Calculated properties

Task: estimate the r²SCAN+rVV10 result for one Kr atom in amorphous Al3O3N (at one cell's lowest site, centred 2.1 Å from the nearest atom of the undisturbed glass, closest contact Kr to Al 2.51 Å, at rest) (remark: a learned potential made the glass; bonds of the glass change).
Answer: QTAIM charge of Kr -0.06 e, maximum atomic displacement of the glass 0.57 Å and ΔE_strain of the amorphous host 1.00 eV